First-principles data

Compound	Space group	Case	Functional	Cleavage energy [J/m2]
CuScAsCl	No. 160	2D slab, 2-layer-thick film	LDA	0.23
α-PtO2	No. 186	2D slab, 2-layer-thick film	PBE+D3(BJ)	0.48
MoSSe	No. 186	2D slab, 3-layer-thick film	MACE-MPA-0+D3(BJ) (machine-learned potential)	0.56
InSbTe3	No. 160	2D slab, 1-layer	PBE+D3(BJ)	0.46
4H-SnS2	P63mc	sheet, 4 layers	PBE+D3(BJ)	0.34
orthorhombic GeS	-	2D slab, 3-layer-thick film	LDA	0.54
SnSSe	P3m1	sheet, 3 layers	optB88-vdW	0.37
2H-WS2	P63/mmc	sheet, 4 layers	LDA	0.20